Simulation summary

crystal  symmetry  functional  result
RuP3O9  C2/c, #15  HSE  size of the largest magnetic moment inside any ruthenium atomic sphere 0.64 Bohr magnetons
FeP3O9  P-1, #2  HSE  calculated min. direct gap 3.51 eV
AlSn4Sb5  R3m, #160  HSE  calculated Eg 0.48 eV
Y6Se3S2  C2/m  r²SCAN  n(Y 4d) per atom summed over filled states 2.2; n(Se 4p) per atom summed over filled states 4.6; centre of gravity of the occupied Se 4p states with respect to the Fermi energy -5.04 eV; n(S 3p) per atom summed over filled states 4.6; centre of gravity of the occupied S 3p states with respect to the Fermi energy -5.62 eV